WSSe, ultrathin sheet; r2SCAN meta-GGA (remark: doubtful); electron affinity 3.50 eV
SnBiSbTe$_4$, ultrathin sheet; HSE06@PBE; electron affinity 4.25 eV
PtS$_2$, ultrathin sheet, isotropic in-plane strain of +1%; DFT (PBE); electron affinity 4.63 eV
SnSSe, sheet; r2SCAN meta-GGA; electron affinity 5.67 eV
CrPS4, sheet; HSE06 hybrid DFT; electron affinity 4.43 eV
VReSe$_2$S$_2$, ultrathin sheet, ε$_{yy}$ = +1%, other strain components zero, y in-plane and ⊥ shortest lattice vector; r2SCAN meta-GGA (remark: doubtful); electron affinity 4.47 eV
InSbTe$_3$, ultrathin sheet, isotropic in-plane strain of +1.6%; PBE+D3(BJ) (remark: doubtful); electron affinity 4.93 eV
PtPdSe$_2$S$_2$, ultrathin sheet, isotropic in-plane strain of -0.8%; AM05; electron affinity 4.21 eV